r2SCAN run on barium chromate (BaCrO4) (space group I41/a, tetragonal), external pressure of 10 GPa finished: hole eff. mass (directional harmonic avg.) = 1.945 m₀
LDA run on HfSn2PtS8 (space group P2/m, monoclinic) finished: hole eff. mass (directional harmonic avg.) = 1.040 m₀
PBEsol run on CsMg2Cd2As3 (space group P4mm, tetragonal) finished: hole eff. mass (directional harmonic avg.) = 0.332 m₀, arithmetic mean of the Voigt and Reuss shear moduli = 18.10 GPa, VRH Young's modulus = 45.12 GPa, relative energy vs. the P-4m2 polymorph = 14.06 meV/atom, ν (Hill average) = 0.246
MS1 run on Sr2Ca2Sb2S (space group I4/mmm, tetragonal) finished: hole eff. mass (directional harmonic avg.) = 0.401 m₀
mTASK run on CdAl4Sb4O (space group R3m, rhombohedral) finished: hole eff. mass (directional harmonic avg.) = 0.276 m₀
rVV10 run on krypton (Kr) (space group P63/mmc, hexagonal), ε = +2% along [1-100], all other strain components zero finished: hole eff. mass (directional harmonic avg.) = 1.819 m₀
SCAN+rVV10 run on Sb2S2Se (space group R-3m, rhombohedral) finished: hole eff. mass (directional harmonic avg.) = 0.579 m₀
rev-vdW-DF2 run on ScSeCl7 (space group P1, triclinic) (remark: doubtful) finished: hole eff. mass (directional harmonic avg.) = 6.773 m₀
rev-vdW-DF2 run on Sr2MgI6 (space group C2/m, monoclinic) finished: hole eff. mass (directional harmonic avg.) = 0.733 m₀, arithmetic mean of the Voigt and Reuss shear moduli = 5.86 GPa, VRH Young's modulus = 15.21 GPa, ν (Hill average) = 0.299
LDA run on C5H5BrClN (space group Pca21, orthorhombic), external pressure of 0.5 GPa (remark: doubtful) finished: hole eff. mass (directional harmonic avg.) = 3.790 m₀
PBEsol run on Sb2S3 (space group R-3c), on the lattice of Sb2Se3 finished: hole eff. mass (directional harmonic avg.) = 0.182 m₀
r2SCAN+D3(BJ) run on C32H22Br2O2 (space group P-1, triclinic) (remark: doubtful) finished: hole eff. mass (directional harmonic avg.) = 1.466 m₀
PBEsol run on TlFeCl6 (space group R-3) (remark: doubtful: the gap is so narrow that the bands may be inverted) finished: hole eff. mass (directional harmonic avg.) = 2.329 m₀
mTASK run on Sr2TaNbN2O4 (space group P4cc, tetragonal), external pressure of 2.5 GPa finished: hole eff. mass (directional harmonic avg.) = 0.483 m₀
r2SCAN+rVV10 run on C16H14IN3Te2 (space group P1, triclinic) (remark: doubtful: the cell isn't fully relaxed) finished: hole eff. mass (directional harmonic avg.) = 2.476 m₀
LDA run on carbon dioxide phase III, external pressure of 8 GPa finished: hole eff. mass (directional harmonic avg.) = 1.776 m₀
rev-vdW-DF2 run on C12H12Cl4N2Ni (space group P-1) (remark: doubtful) finished: hole eff. mass (directional harmonic avg.) = 3.998 m₀
TASK run on LaScOS2 (space group P4/nmm, tetragonal) finished: hole eff. mass (directional harmonic avg.) = 0.963 m₀
optB88-vdW run on C20H17ClN2O4 (space group P1, triclinic), external pressure of 2 GPa (remark: doubtful) finished: hole eff. mass (directional harmonic avg.) = 3.029 m₀
PBEsol run on Zn4SiGeO8 (space group C2/m, monoclinic) (remark: doubtful) finished: hole eff. mass (directional harmonic avg.) = 2.518 m₀
r2SCAN run on rubidium hexafluorotantalate (RbTaF6) (space group R-3m, rhombohedral) (remark: doubtful) finished: hole eff. mass (directional harmonic avg.) = 4.656 m₀
PBEsol+D3(BJ) run on C6H4S4 (space group P21/c, monoclinic) finished: hole eff. mass (directional harmonic avg.) = 2.078 m₀
vdW-DF-C09 run on Na2YSbTe4 (space group P2/m, monoclinic) finished: hole eff. mass (directional harmonic avg.) = 0.292 m₀
vdW-DF run on Ba2Cu4Sn2SeS5Te2 (space group P1, triclinic) finished: hole eff. mass (directional harmonic avg.) = 0.804 m₀
HSE06 run on Sr2HfSe4 (space group P21/m), on the lattice of Ba2HfSe4 (remark: doubtful) finished: hole eff. mass (directional harmonic avg.) = 1.236 m₀
LDA run on C3H12AlN (space group R3m, rhombohedral) (remark: doubtful) finished: hole eff. mass (directional harmonic avg.) = 2.983 m₀
SCAN+rVV10 run on Ba2CdPBi (space group Cmc21, orthorhombic) finished: hole eff. mass (directional harmonic avg.) = 0.164 m₀, median optical transition energy = 3.102 eV
r2SCAN run on Ag2InF5 (space group Cmcm, orthorhombic), ε_biax = +0.5% in the (010) plane (remark: doubtful) finished: hole eff. mass (directional harmonic avg.) = 3.848 m₀
HSE06+D3 run on C4H15B11Br6Ge (space group P-1, triclinic) (remark: doubtful) finished: hole eff. mass (directional harmonic avg.) = 2.523 m₀
r2SCAN+D3(BJ) run on Sr3Bi2Se6 (space group R-3m, rhombohedral), +1.2% axial strain in the [1-100] direction finished: hole eff. mass (directional harmonic avg.) = 0.648 m₀, strain energy E_s = 0.786 meV/atom, uniaxial stress σ (positive in tension) = 0.749 GPa
optB88-vdW run on KHBr2 (space group I4/mcm), +3% shear strain between [001] and [100] finished: hole eff. mass (directional harmonic avg.) = 0.983 m₀, strain energy E_s = 0.417 meV/atom, shear stress τ = 0.171 GPa
PBEsol run on KNaPo (space group P4/nmm, tetragonal) (remark: doubtful) finished: hole eff. mass (directional harmonic avg.) = 0.448 m₀